Calculated properties

the study of doping limits (r2SCAN, against HSE06's band edges) gives AlO3Sc (R-3) an n-type doping limit (E_CBM − EF) of 0.89 eV and a p-type Fermi level limit above Ev of 1.55 eV.
the study of doping limits (r2SCAN+rVV10, against HSE06's band edges) gives Bi2F4O (C2/c) an n-type doping limit (E_CBM − EF) of 1.95 eV and a p-type Fermi level limit above Ev of 2.16 eV.
the study of doping limits (r2SCAN, against HSE06's band edges) predicts that Ga3S6Y (R-3) has an n-type doping limit (E_CBM − EF) of 0.27 eV.
the study of doping limits (r2SCAN, against HSE06's band edges) predicts that vacancy-ordered double perovskite Br6Rb2Sn has an n-type doping limit (E_CBM − EF) of -0.58 eV, a p-type Fermi level limit above Ev of 0.43 eV and a doping limit (lesser of n-type and p-type) of -0.58 eV.
the study of doping limits (r2SCAN, against HSE06's band edges) gives LiNbO3-type O3SnZn an n-type doping limit (E_CBM − EF) of -0.83 eV, a p-type Fermi level limit above Ev of 1.84 eV and a doping limit (lesser of n-type and p-type) of -0.83 eV.
the study of doping limits (r2SCAN, against HSE06's band edges) predicts that half-Heusler AlLiSi has an n-type doping limit (E_CBM − EF) of -0.45 eV, a p-type Fermi level limit above Ev of -0.35 eV and a doping limit (lesser of n-type and p-type) of -0.45 eV.
the study of doping limits (r2SCAN+rVV10, against HSE06's band edges) predicts that wurtzite-kesterite Ag2S4SiZn has an n-type doping limit (E_CBM − EF) of 1.24 eV, a p-type Fermi level limit above Ev of 0.33 eV and a larger of the n-type and p-type doping limits of 1.24 eV.
the study of doping limits (r2SCAN+rVV10, against HSE06's band edges) gives CsOTl (C2/m) an n-type doping limit (E_CBM − EF) of -0.36 eV.
the study of doping limits (r2SCAN+rVV10, against HSE06's band edges) gives Cd2Te3Zn (Cc) an n-type doping limit (E_CBM − EF) of -0.04 eV, a p-type Fermi level limit above Ev of -0.37 eV and a doping limit (lesser of n-type and p-type) of -0.37 eV.
the study of doping limits (r2SCAN, against HSE06's band edges) predicts that K2N2O5 (P1) has an n-type doping limit (E_CBM − EF) of 0.24 eV.
the study of doping limits (r2SCAN+rVV10, against HSE06's band edges) predicts that ordered ZnSe0.2S0.8 (I-4m2) has an n-type doping limit (E_CBM − EF) of 0.20 eV and a p-type Fermi level limit above Ev of -0.36 eV.
the study of doping limits (r2SCAN, against HSE06's band edges) gives AsRuTe (P2_1/c) an n-type doping limit (E_CBM − EF) of 0.08 eV and a p-type Fermi level limit above Ev of 0.12 eV.